{"compound": "orthorhombic ordered Hf0.75Zr0.25O2", "space_group": "Amm2, no. 38", "system": "+3% equibiaxial strain in (001), other strain components zero", "method": "GGA-PBEsol", "energy relative to the unstrained cell [meV/atom]": 35.78, "mean in-plane stress, positive in tension [GPa]": 16.33}
{"compound": "orthorhombic sodium iron trifluoride", "space_group": "Cmcm, no. 63", "system": "[010] axis strained by +2%, remaining dimensions unchanged", "method": "SevenNet-0 (machine-learned potential)", "remark": "doubtful: it relaxed to a cell whose proportions differ from the given one's by over 8%", "energy relative to the unstrained cell [meV/atom]": 1.078, "uniaxial stress, positive in tension [GPa]": 1.356}
{"compound": "TiVO4", "space_group": "I41md", "system": "+1% uniaxial strain along [100]", "method": "MACE-MPA-0 (machine-learned potential)", "energy relative to the unstrained cell [meV/atom]": 0.720, "uniaxial stress, positive in tension [GPa]": 1.924}
{"compound": "tetragonal CsRbPb2Br6", "space_group": "P4/mmm, no. 123", "system": "shear strain of +2.4% between the [110] and [001] directions", "method": "GGA-PBEsol", "energy relative to the unstrained cell [meV/atom]": 0.261, "shear stress [GPa]": 0.087}
{"compound": "trigonal Ba3SSe2", "space_group": "P-3m1, no. 164", "system": "(11-20) biaxial strain, ε = +1%", "method": "LDA", "energy relative to the unstrained cell [meV/atom]": 1.532, "mean in-plane stress, positive in tension [GPa]": 0.826}
{"compound": "trigonal In5GaSb5As", "space_group": "P3m1, no. 156", "system": "(0001) biaxial strain, ε = -0.75%", "method": "GGA-PBEsol", "energy relative to the unstrained cell [meV/atom]": 1.132, "mean in-plane stress, positive in tension [GPa]": -0.714}
{"compound": "rhombohedral strontium orthovanadate", "space_group": "R-3m, no. 166", "system": "+1.5% axial strain in the [1-100] direction", "method": "MACE-MPA-0 (machine-learned potential)", "energy relative to the unstrained cell [meV/atom]": 0.685, "uniaxial stress, positive in tension [GPa]": 0.975}
{"compound": "monoclinic Mg2Ir2Ga3", "space_group": "C2/m, no. 12", "system": "(001) biaxial strain, ε = -1.2%", "method": "PET-OMat-S (machine-learned potential)", "energy relative to the unstrained cell [meV/atom]": 2.009, "mean in-plane stress, positive in tension [GPa]": -1.599}